DFT results

Task: estimate the r2SCAN+rVV10//rev-vdW-DF2 result for Ru(Me-amd)2(CO)2 adsorbed on Ru/Si-terminated CsCl-type RuSi(110) (Me-amd: N,N'-dimethylacetamidinate) (remark: the same calculation in rev-vdW-DF2 missed its lab check).
Answer: surface binding energy of the adsorbate, E<sub>b</sub> (negative if bound) -1.52 eV

Q: What does LAK on r2SCAN geometries give for an In atom (bonded to 6 O; 3.59 Å from the defect) at an O vacancy (charge +2; the missing O was bonded to 2 In and 2 Ga; nearest metals Ga at 2.4 Å, In at 2.5 Å, Ga at 2.6 Å, In at 2.9 Å and In at 3.6 Å) in amorphous 2:3:1 indium-gallium-zinc oxide (remark: such values missed their lab check, which had only other elements; a learned potential made the glass; the sign means little, as η is near 1)?
A: The quadrupole coupling constant C_Q of ¹¹⁵In is -194 MHz.

Q: What does DFT (r2SCAN) give for the Ge<sub>Y</sub>–Si<sub>Y</sub> center in cubic yttrium sesquioxide (charge 0, C1 symmetry, local vibrational mode: the 4th highest of 4, mainly a stretch of O-Si) (remark: its lab check passed, but had no case like this)?
A: The harmonic vibrational frequency is 738 cm-1, the ω<sub>harm</sub> (defect ²⁸Si → ³⁰Si) is 733 cm-1 and the ω<sub>harm</sub> (¹⁶O→¹⁸O, one O at 1.69 Å from defect Si) is 717 cm-1.

Q: What does HISS give for the S<sub>Si</sub>–F<sub>i</sub> center in c-elemental silicon (net spin 0 μB at charge +1 and 1 μB at charge 0) (remark: it has rearranged away from the named sites; such barriers missed their lab check, and real ones can be far lower)?
A: The height of the crossing point above the initial-state minimum in the configuration coordinate diagram, electron capture at q = +1 is 0.02 eV and the nonradiative electron capture barrier in the Marcus approximation, charge state +1 before capture is 0.01 eV.

Q: What does B3LYP-D4/C-PCM give for the attack of H<sub>3</sub>PO<sub>4</sub> on Sn(CH<sub>3</sub>)<sub>2</sub>(OH)-OSn(OH)<sub>2</sub>CH<sub>3</sub> (a cluster representing a tin-oxo resist) that breaks the Sn–O bond in water (3 further explicit waters, etchant at 1 mol/L, a path on which the metal first binds the new group) (remark: this method missed its lab check; rough, as its top isn't a saddle; the metal has fewer neighbors than in many solids, so may react far more easily than its film; the metal may hold too few waters; ωB97M-V's barriers on metals are below measured ones; forms with a further bridge, which can be much lower, were left out)?
A: The increase in Gibbs energy at 25 °C across the pair of points setting the barrier in ωB97M-V is 30.1 kJ mol⁻¹.

Task: estimate the HSE06 on r2SCAN+rVV10 geometries result for ZrO<sub>2</sub>:Ti (Pca2₁, Ti on 12.5% of cation sites) ((001) film at -2% biaxial strain, one quasi-random Zr28Ti4O64 cell, uniform polarization reversal with oxygen crossing the cation planes, through Pbcm).
Answer: calculated band-gap energy (at the transition state) 4.66 eV

Q: What does DFT (r2SCAN) give for a Ge dangling bond (backed by two Ge and one Si) near the interface of SiO2 on relaxed Si0.25Ge0.75(001) (0.5 Å into the Si0.25Ge0.75 from interface 2, total charge 0, reaction: Ge• + HCl → Ge-Cl + H) (remark: one path at one site in one model; the released atom ends up bonded, not free; more than one step, with one saddle converged; the reactants have a lower arrangement; only H's modes are counted; not checked against measurements)?
A: The ZPE(TS) − ZPE(initial state), H isotope is -0.071 eV, the ZPE correction to E<sub>a</sub>,fwd with D in place of H is -0.050 eV, the ZPE(transition state) − ZPE(final state) for hydrogen is -0.094 eV, the ΔZPE‡_rev (D) is -0.067 eV, the ZPE correction to ΔE<sub>rxn</sub> with ordinary hydrogen (protium) is 0.023 eV and the zero-point energy contribution to ΔE of reaction, with deuterium is 0.016 eV.

Task: estimate the hybrid DFT (HSE06) result for substitutional Si on an Al site near the amorphous Al<sub>2</sub>O<sub>3</sub>/amorphous SiO<sub>2</sub> interface (0.1 Å into the amorphous Al2O3 from interface 2, at a site bonded to 4 O) (remark: one site in one model; one charge is only metastable; the glass itself may hold the carrier; this method missed its lab check; includes rebonding).
Answer: vertical CTL (0 → +1) referenced to the VBM of a-Al<sub>2</sub>O<sub>3</sub> 2.30 eV, lattice relaxation energy following the vertical 0 → +1 transition 3.26 eV and ΔQ (+1/0) 5.7 amu^½ Å

Task: estimate the rev-vdW-DF2 result for the band of the Hf-O stretch of OH bonded to Hf (mixed with the bend of OH bonded to Hf; one mode per cell) at the reacting site before the step O-HfCl(OH)2* + H2O → O-Hf(OH)3* + HCl (earlier: HfCl4 binds at O-H and loses Cl as HCl, then H2O replaces the grafted group's Cl with OH, releasing HCl (twice)) on (101)-oriented alpha-cristobalite SiO<sub>2</sub> with 4.9 Q3 Si-OH surface sites per nm² (1.6 nm² cell).
Answer: mean length of the bonds involved in the stretch 1.982 Å

Task: estimate the r2SCAN ΔSCF result for an O atom (neighbours Ga at 1.90 Å (which has 4 O), Ga at 1.91 Å (5 O), In at 2.18 Å (5 O)) in amorphous 1:4:1 indium-gallium-zinc oxide (defect-free, quenched sample 5) (remark: not checked against measurements; a learned potential made the glass).
Answer: O 1s chemical shift in binding energy, referenced to the average of all O sites in the defect-free film 0.27 eV

Q: What does hybrid DFT (HSE06) give for S at the Si site with added H near the interface of a HfO<sub>2</sub>/SiO<sub>2</sub> bilayer on Si<sub>0.75</sub>Ge<sub>0.25</sub>(001) strained to match Si (2.5 Å into the Si0.75Ge0.25 from interface 1, the upper (001) face of Si0.75Ge0.25 against SiO2) (remark: one site in one model)?
A: The net spin moment, q = +1 is 0.00 μ_B.

Task: estimate the r2SCAN on HSE06 geometries result for a Cr<sub>Ge</sub> center in diamond-cubic germanium (space group Fd-3m) (at the measured lattice, charge 0, spin 1, about Td symmetry, nucleus: Ge with 3 Ge at 2.45 Å and 1 Cr at 2.48 Å, 2.48 Å from the atom with the most spin, mean of 4 alike) (remark: may be spin-contaminated; the isotropic part lacks core polarization).
Answer: ⁷³Ge isotropic HF parameter a 32.1 MHz and uniaxial part (A∥ − A<sub>iso</sub>)/2 of the Ge-73 hyperfine tensor 4.05 MHz